{"compound": "tetragonal HfZr2AuN", "space_group": "P4/mmm", "method": "HSE06", "S-wave velocity of the polycrystalline material [km/s]": 2.968, "Debye temperature derived from elastic moduli [K]": 380.4}
{"compound": "triclinic Ti2Sn3Se10", "space_group": "P-1", "system": "point defect I_Se (site 2 of 5), 1 of 20 replaced", "method": "MACE-MPA-0 (machine-learned potential)", "remark": "doubtful: it includes the strain energy of another functional's geometry", "substitutional energy [eV]": -0.30}
{"compound": "B4 zinc oxide", "system": "point defect Sb_Zn, 1 of 18 replaced", "measured": "undoped ZnO (wurtzite, P63mc): band gap = 3.37 eV", "method": "r2SCAN+D3(BJ)", "theoretical widest band gap in the vicinity of the Fermi level [eV]": 1.527, "theoretical gap between the highest occupied and lowest unoccupied levels [eV]": 0.000}
{"compound": "orthorhombic Sr5BiAs2", "space_group": "Fmmm", "system": "point defect Sb_As, 1 of 8 replaced", "method": "HSE06", "density of states N(E) averaged over approximately EF ± 0.4 eV [states/eV per atom]": 0.272}